First-principles data

According to r2SCAN on HSE06 geometries, Vac_Al in theta-Al2O3 (C2/m) (charge 0, spin 3/2, on the Al site with 4 O at a mean 1.77 Å, about C2 symmetry) (remark: the ground state is unsure) has a total net spin on aluminum atoms of -0.05 electrons and a total net spin on oxygen atoms of 3.05 electrons.

According to HSE06, Ge_N in wurtzite AlN (charge 0, spin 1/2, about C1 symmetry) has a total net spin on aluminum atoms of 0.26 electrons, a total net spin on germanium atoms of 0.46 electrons and a total net spin on nitrogen atoms of 0.28 electrons.